Calculated properties

| Formula | Space group | Case | Theory | Remark | Average electron effective mass [m_0] | experimental value |
|---|---|---|---|---|---|---|
| In6Al2P7As | P3m1 | lattice parameters set to Ga6Al2P7As values | DFT-LDA | - | 0.35 | - |
| K3IBr2 | P-3m1 | - | DFT (PBE) | - | 0.38 | - |
| TiSiO4 (titanium orthosilicate) | P2/c | 8 GPa | DFT (PBE) | doubtful | 2.18 | - |
| ScAl2B2N5 | R3m | - | r2SCAN meta-GGA | doubtful | 5.63 | - |
| KLi2BN2 | I4/mmm | - | DFT (PBEsol) | - | 0.50 | - |
| Li2TaNbO6 | R-3 | (0001) plane strained biaxially by +3% | DFT (PBEsol) | doubtful | 0.58 | - |
| Ba4InNbO8 | C2/m | +3% biaxial strain parallel to (100), zero out-of-plane strain | r2SCAN meta-GGA | doubtful | 2.08 | - |
| BaPO3 | P2_1/c | +3% strain applied along the [100] axis | DFT (PBEsol) | doubtful | 1.47 | - |
| Sr2OF2 | Cmmm | - | DFT (PBE) | - | 0.55 | - |
| SnPbSiO6 | P2 | - | DFT (PBE) | - | 0.52 | - |
| YSc6InN8 | C2/m | - | DFT (PBEsol) | - | 0.25 | - |
| SiO2 (silica) | P6_322 | - | DFT (PBEsol) | - | 0.57 | SiO2 (amorphous): electron mass = 0.5 m_e (film, tunnelling effective mass, thermally grown thin oxide, Fowler-Nordheim tunnelling) |
| SnGe3Se4 | - | sheet | rSCAN | doubtful: it relaxed to a cell whose proportions differ from the given one's by over 8% | 0.50 | - |
| α-quartz germanium dioxide | P3_221 | (0001) plane strained biaxially by +1% | revPBE | - | 0.43 | - |
| MgCd2ZnSe4 | I-4 | (001) plane strained biaxially by +2.4% | GLLB-SC | - | 0.14 | - |
| Ta2NbVO10 | Pm | (100) plane strained biaxially by +2% | r2SCAN meta-GGA | - | 2.74 | - |
| InAlN2 | P3m1 | - | DFT (PBEsol) | - | 0.12 | - |
| monoclinic hafnium oxide | P2_1/c | (001) plane strained biaxially by +2.4% | r2SCAN+rVV10 | - | 1.45 | - |
| SrBa2F6 | P-3m1 | - | revPBE+D3(BJ) | - | 0.51 | - |
| NaCO2 | P21/c | -1% uniaxial strain along [010] | WC | - | 3.36 | - |
| TlGeI3 | P2_1/m | - | DFT (PBEsol) | - | 0.38 | - |
| rhombohedral aluminum carbide | R-3m | - | DFT (PBEsol) | - | 0.34 | - |
| Nb2O5 (niobium pentoxide) | Pmm2 | - | DFT (PBEsol) | - | 0.56 | Nb2O5 (phase not stated): electron mass = 3 m_e (density-of-states) |
| Cd3Be3SSe5 | P3m1 | -4.5% biaxial strain in the (0001) plane, other dimensions held | PBEsol+D3 | - | 0.15 | - |